{"compound": "IrWO5", "space_group": "Amm2", "system": "(110) surface, 6.8 Å film", "method": "r2SCAN meta-GGA", "density of states within about 0.2 eV of the Fermi energy [states/eV per atom]": 0.341}
{"compound": "Ag2AuCa3PSb2", "space_group": "Pm, monoclinic", "method": "DFT (PBEsol)", "mean atomic volume [Å³/atom]": 22.0}
{"compound": "AlGaInP3", "space_group": "Imm2, orthorhombic", "system": "(010) slab, 7.9 Å thick layer", "method": "DFT (PBEsol)", "ionization potential (IP) [eV]": 5.38}
{"compound": "vanadium aluminium carbide MAX phase", "space_group": "P6_3/mmc, hexagonal", "system": "(11-20) slab, 5.8 Å thick layer", "method": "r2SCAN meta-GGA", "remark": "doubtful: the average over energy may be far from the value at the Fermi level itself, and can even change the other way", "density of states within about 0.2 eV of the Fermi energy [states/eV per atom]": 0.503}
{"compound": "ZrO2 (zirconium(IV) oxide)", "system": "film with its surfaces parallel to the (100) planes, approximately 7 Å thick, with Se on the outermost O sites", "method": "DFT (PBE)", "ionization potential (IP) [eV]": 5.43}
{"compound": "S2SeZn3", "space_group": "P3m1, trigonal", "system": "(11-20) slab, 5.8 Å thick layer", "method": "DFT (PBEsol)", "CBM depth below vacuum [eV]": 3.70}
{"compound": "cubic double perovskite Ba2CaMoO6", "system": "(110) slab, 9.0 Å thick layer", "method": "DFT (PBE)", "surface formation energy [J/m2]": 0.86}
{"compound": "AgCo", "space_group": "R-3m, rhombohedral", "system": "(11-20) slab, 4.1 Å thick layer", "method": "WC", "net magnetization [μB/atom]": 0.94}
{"compound": "Ta2NbP3", "space_group": "P-62m", "system": "(10-10) surface, 14.8 Å film", "method": "r2SCAN meta-GGA", "workfunction [eV]": 4.26}
{"compound": "GaInSe2", "space_group": "Cm, monoclinic", "system": "2D sheet, thickness of 2 layers", "method": "PBEsol+D3", "remark": "doubtful", "CBM depth below vacuum [eV]": 3.85}
{"compound": "BiO2Y2", "space_group": "I4/mmm, tetragonal", "system": "(100) slab, 3.9 Å thick layer", "method": "DFT (PBE)", "surface formation energy [J/m2]": 0.79}
{"compound": "Zn2SnO4 (dizinc stannate)", "space_group": "Pbam, orthorhombic", "system": "(010) slab, 4.9 Å thick layer", "method": "r2SCAN meta-GGA", "surface formation energy [J/m2]": 0.61}